Computed values

- D019 MoIr3(10-10) slab, 4.7 Å film: PET-MAD-S 1.6 (machine-learned potential) surface energy 3.0 J/m²
- CaPb2O2Cl2 (C2/m), atomically thin sheet, 2 layers: r²SCAN+rVV10 (remark: doubtful) hole mass (harmonic mean over directions) 5.862 m_e
- Au3Cu2In(010) slab (Cmmm), 12.9 Å film: DFT (r2SCAN) work function 4.6 eV
- CaZn2GaAl (Imm2): mBEEF density of states within about 0.2 eV of the Fermi level 0.341 states/eV per atom